First-principles data

bare W(110), HfCl4 adsorbed on a full inhibitor layer of 1-hexene (bound by BuCHCH2 → C6H11* + ½ H2; 3.4 per nm²), less one molecule per cell,, 1.48 nm² cell / rev-vdW-DF2//r2SCAN+rVV10 (remark: not checked against measurements; it binds more strongly between the inhibitors) / E_ads of the molecule (negative = bound) -0.56 eV
clean TiN(100), MoF6 adsorbed on a full inhibitor layer of acetylacetone (enol) (bound by Hacac → C5H7O2* + ½ H2; 3.4 per nm²), slab cell with a surface area of 1.78 nm² / r2SCAN+rVV10 (remark: not checked against measurements; its electronic state is in doubt; the adsorbed precursor is ionized, so this holds only at about one per cell) / E_ads of the molecule (negative = bound) -2.21 eV